Within r2SCAN meta-GGA, YIn5 (Cmmm) is found to have a D_calc of 7.30 g/cm³, a decomposition energy ΔEd (compound minus competing phases) of 76 meV/atom, an atomization energy per atom of 2.96 eV atom⁻¹ and a D(EF) of 0.47 per eV per atom.
Within r2SCAN meta-GGA, Zr6C3O2 (C2/m) is found to have a shear modulus G of 117 GPa and a modulus of elasticity of 292 GPa.
ScRuZn2 (Fm-3m) was studied in r2SCAN meta-GGA, where its volume equals 15 Å3/atom.
ScIn15Te8Se16 (Cm) was studied in HSEsol, where its volume equals 34 Å3/atom.
La3Zn3Ge2SbO14 (P321) was studied in r2SCAN meta-GGA, where its incompressibility equals 118 GPa.
the Zr5Ir3 (11-22) surface (P6122) was studied in r2SCAN meta-GGA, where its work function equals 3.8 eV.
Within r2SCAN meta-GGA, HoIrCu (Imma) (remark: 4f moments left out) is found to have a net magnetization of 0.0 μ_B/atom.
Within r2SCAN+rVV10, the PdIn2 (331) surface (Fm-3m) is found to have a work function of 4.3 eV.
Within r2SCAN meta-GGA, a neutral Pt vacancy defect in Li4Pt3Si (R32) is found to have a M_tot(with vacancy) − M_tot(pristine) of 0.00 μ_B.
The (103) surface of SmNbN2 (Pnma) was studied in r2SCAN meta-GGA, where its work function equals 2.6 eV.
Within HSE06 hybrid DFT, Sb2TeS5 (P21/m) is found to have a computed Eg (direct) of 2.36 eV.
Sn2Te3 (R-3m) was studied in r2SCAN+rVV10, where its sliding barrier ΔE_slide equals 3.14 meV/Å².
α-AgVO3 (C2/c) was studied in r2SCAN+U, where its incompressibility equals 42 GPa.
KNd2CuS4 (Cmcm) was studied in r2SCAN+rVV10, where its D_calc equals 4.44 g/cm³ and its decomposition energy ΔEd (compound minus competing phases) equals -4 meV/atom.
Within r2SCAN+U, barium orthogermanate (Ba2GeO4) (I4/mmm) is found to have a computed VBM–CBM gap of 3.1 eV.
Ta5VC6 (C2/m) was studied in r2SCAN meta-GGA, where its volume equals 11 Å3/atom.
Mg2Ti2O5Cl2 (I4/mmm) was studied in HSE06 hybrid DFT, where its computed VBM–CBM gap equals 3.8 eV.
Within the study of a defect (r2SCAN+rVV10, against HSE06's band edges), Ne in an interstitial position in Ag2CdSnSe3S (Cm) is found to have a defect formation energy for a midgap Fermi level, minimized over the allowed atomic chemical potentials of 0.73 eV and an interstitial E_f at EF = Eg/2 (elemental chemical potential) of 0.73 eV.
ordered Mg0.75Zn0.25Te (P-4m2) was studied in r2SCAN+rVV10, where its shear modulus G equals 15 GPa and its modulus of elasticity equals 40 GPa.
PbY2O2 (I4/mmm) was studied in r2SCAN meta-GGA, where its ΔHf equals -2.8 eV atom⁻¹.
Within r2SCAN meta-GGA, La5Bi3 (P63/mcm) (remark: the magnetic order is undecided) is found to have a net magnetization of 0.2 μ_B/atom.
Within DFT-LDA, a neutral Mg vacancy defect in MgAg (Pm-3m) is found to have a M_tot(with vacancy) − M_tot(pristine) of 0.00 μ_B.
Within r2SCAN meta-GGA, Rb2Zn3GeP4 (C222) is found to have a ΔHf of -0.4 eV atom⁻¹.
Within the study of a defect (r2SCAN+rVV10, along one configuration coordinate), C substituting for O in beta-vanadium(V) oxide is found to have a full width at half maximum of the defect emission at 300 K of 0.62 eV and a Huang–Rhys parameter S of the defect center of 39.0.